DFT results

| formula | space group | functional | remark | density-of-states mass of the electrons in HSE06 [mₑ] |
|---|---|---|---|---|
| Dy2Sn2O7 | Fd-3m | HSE06 with spin-orbit coupling where it matters, at 300 K | without spin-orbit coupling | 0.35 |